cubic HfTiF6 in Fm-3m, lanthanum atom occupying a hafnium lattice site (La_Hf), 1 out of 4 / DFT-PBEsol / unit-cell edge length a 8.131 Å / average distance from the dopant site to its 6 nearest neighbors 2.290 Å / relative change in mean atomic volume -0.161 %
ScIrGa2, (110)-oriented film, around 8 Å in thickness, indices relative to the ordered structure's axes / DFT-PBEsol / unit-cell edge length a 5.235 Å / b-axis lattice constant 6.548 Å / average nearest-neighbor distance 2.515 Å / thickness excluding van der Waals radii 6.377 Å
trigonal CoPdCuSn in P3m1, aluminum atom occupying a cobalt lattice site (Al_Co), 1 out of 9 / DFT (r2SCAN) / unit-cell edge length a 3.924 Å / lattice parameter c 4.888 Å / average distance from the dopant site to its 8 nearest neighbors 2.606 Å / relative change in mean atomic volume 0.973 %
4H-Ge, substitutional tungsten (W_Ge) (site 2 of 2), 1 out of 32 / DFT (r2SCAN) / unit-cell edge length a 4.013 Å / lattice parameter c 13.18 Å / average distance from the dopant site to its 4 nearest neighbors 2.485 Å / relative change in mean atomic volume 0.794 %
tetragonal Y2CrAgC in P4/mmm, indium atom occupying a silver lattice site (In_Ag), 1 out of 6 / DFT (r2SCAN) / unit-cell edge length a 5.028 Å / lattice parameter c 3.909 Å / average distance from the dopant site to its 22 nearest neighbors 3.659 Å / relative change in mean atomic volume 0.739 %
RhNi3 in Pm-3m / DFT-PBEsol / unit-cell edge length a 3.561 Å / density ρ 10.26 g cm⁻³ / average nearest-neighbor distance 2.518 Å / minimum nearest-neighbour distance 2.518 Å
hexagonal BaAu3Ga2 in P6/mmm, mercury atom occupying a gold lattice site (Hg_Au), 1 out of 18 / DFT (r2SCAN) / unit-cell edge length a 6.180 Å / lattice parameter c 3.968 Å / average distance from the dopant site to its 4 nearest neighbors 2.812 Å / relative change in mean atomic volume 0.711 %
Ba2Pd4AuGe3 in P-4m2, Hg substituting for Au, 1 in 4 / DFT (r2SCAN) / unit-cell edge length a 4.581 Å / lattice parameter c 10.26 Å / average distance from the dopant site to its 4 nearest neighbors 2.732 Å / relative change in mean atomic volume 0.506 %
monoclinic Ta3W2Mo3P8 in Pm / DFT (r2SCAN) / unit-cell edge length a 5.665 Å / b-axis lattice constant 3.258 Å / lattice parameter c 12.94 Å
Ti4AuZn in P4/mmm / DFT (r2SCAN) / unit-cell edge length a 3.034 Å / lattice parameter c 10.75 Å / density ρ 7.612 g cm⁻³ / average nearest-neighbor distance 2.778 Å / minimum nearest-neighbour distance 2.737 Å
rhombohedral Pb5S2Te3 in R-3m / DFT (r2SCAN) / unit-cell edge length a 4.461 Å / lattice parameter c 54.53 Å
hexagonal Cr4AuGeC2 in P-6m2 / DFT-PBEsol / unit-cell edge length a 2.878 Å / lattice parameter c 12.43 Å / density ρ 9.344 g cm⁻³ / average nearest-neighbor distance 2.124 Å / minimum nearest-neighbour distance 1.927 Å
cubic Cs2MnBr6 in Fm-3m / hybrid DFT (HSE06) / unit-cell edge length a 10.93 Å / density ρ 4.073 g cm⁻³ / average nearest-neighbor distance 2.779 Å / minimum nearest-neighbour distance 2.467 Å
rhombohedral TiNbC in R3m / DFT (r2SCAN) / unit-cell edge length a 6.138 Å / lattice parameter c 15.05 Å
rhombohedral In3Al3PAs5 in R3 / DFT (r2SCAN) / unit-cell edge length a 7.152 Å / lattice parameter c 20.41 Å
η-Ti3Cu3O, gallium atom occupying a copper lattice site (Ga_Cu) (6-fold site), 1 out of 12 / DFT (r2SCAN) / unit-cell edge length a 11.20 Å / average distance from the dopant site to its 6 nearest neighbors 2.446 Å / relative change in mean atomic volume 0.610 %
tetragonal Mg2TiRh4In in P4/mmm, tin atom occupying an indium lattice site (Sn_In), 1 out of 4 / DFT (r2SCAN) / unit-cell edge length a 4.367 Å / lattice parameter c 6.296 Å / average distance from the dopant site to its 14 nearest neighbors 2.887 Å / relative change in mean atomic volume -0.061 %
CuCr2O4 in Fd-3m, Ni substituting for Cr, 25% Ni / DFT (r2SCAN) (remark: doubtful) / unit-cell edge length a 8.254 Å / average distance from the dopant site to its 6 nearest neighbors 1.998 Å / relative change in mean atomic volume -1.527 %
monoclinic HfTi4NbN6 in Pm / DFT (r2SCAN) / unit-cell edge length a 5.299 Å / b-axis lattice constant 3.054 Å / lattice parameter c 7.478 Å
cubic WMnFe4 in F-43m / DFT (r2SCAN) / unit-cell edge length a 6.715 Å
hexagonal ScTe in P6_3/mmc, Sc-site Na, substituted fraction x = 1/16 / DFT (r2SCAN) / unit-cell edge length a 4.146 Å / lattice parameter c 13.80 Å / average distance from the dopant site to its 6 nearest neighbors 3.001 Å / relative change in mean atomic volume 1.090 %
rhombohedral Mn2ZnC in R-3m, nitrogen atom occupying a carbon lattice site (N_C), 1 out of 7 / DFT (r2SCAN) / unit-cell edge length a 2.845 Å / lattice parameter c 19.25 Å / average distance from the dopant site to its 6 nearest neighbors 1.977 Å / relative change in mean atomic volume -0.310 %
OsO2Cl2 in Fmmm / r2SCAN+D3(BJ) / unit-cell edge length a 5.238 Å / b-axis lattice constant 5.240 Å / lattice parameter c 13.85 Å / density ρ 5.123 g cm⁻³ / average nearest-neighbor distance 2.042 Å / mean nearest-neighbour distance of Cl 2.326 Å
Ca2Rh3Pt in R-3m, Ba substituting for Ca, 1 in 8 / DFT (r2SCAN) / unit-cell edge length a 5.335 Å / lattice parameter c 13.26 Å / average distance from the dopant site to its 16 nearest neighbors 3.226 Å / relative change in mean atomic volume 1.942 %